We ran GGA-PBEsol on vanadium substituting for Si in beta-silicon nitride (site fraction 1/12) and found that its M_tot per cell is 0.999 μ_B.
We ran GGA-PBE on Ga substituting for Ge in pyrochlore Y2Ge2O7 in Fd-3m (1 in 8) and found that its M_tot per cell is 0.999 μ_B and its max. atomic spin moment m_s is 0.059 μ_B.
When vanadium substituting for Ti in cubic strontium titanium oxide in Pm-3m, cubic (with 12.5% vanadium) is calculated with GGA-PBEsol (remark: doubtful), the M_tot per cell is 0.333 μ_B and the max. atomic spin moment m_s is 0.217 μ_B.
When a neutral N vacancy (next to 2 Ge and 1 Hf) in HfGe5N8 in I-4 (28-atom cell) is calculated with GGA-PBE (remark: doubtful: the moment doesn't fit the electron count, so bands are partly filled on this k-mesh), the M_tot per cell is 0.855 μ_B and the max. atomic spin moment m_s is 0.178 μ_B.